DFT results

PBEsol gives neutral antisite Si on the Ni sublattice in CoNiSi4 (R-3m) (24 atoms/cell) a DOS near EF (about ±0.4 eV) of 0.266 states/eV per atom.

PBEsol gives TaSb3O8F4 (Fmmm) a ρ_calc of 5.259 g/cc, an average nearest-neighbor distance ⟨dNN⟩ of 1.935 Å, a cell length a of 7.874 Å, a cell parameter along the b axis of 7.894 Å, a unit-cell edge length c of 15.24 Å and an average distance between Ta and its 6 nearest neighbours of 1.947 Å.